According to detailed balance with unit sticking on optB88-vdW//rev-vdW-DF2, SiF₄ on Co/Si-terminated CoSi₂(110) (remark: the same calculation in rev-vdW-DF2 missed its lab check on binding energies) has a lg(k_des/s⁻¹) at T = 200 °C of 12.2, a lg(k_des/s⁻¹) at T = 300 °C of 12.6 and a lg(k_des/s⁻¹) at T = 400 °C of 12.8.
According to detailed balance with unit sticking on r2SCAN+rVV10//rev-vdW-DF2, CH₃NCH₂/NiSi(010) (Ni/Si-terminated, axis convention b < a < c) (remark: the same calculation in rev-vdW-DF2 missed its lab check on binding energies) has a lg(k_des/s⁻¹) at T = 200 °C of -11.1, a lg(k_des/s⁻¹) at T = 300 °C of -6.0 and a lg(k_des/s⁻¹) at T = 400 °C of -2.5.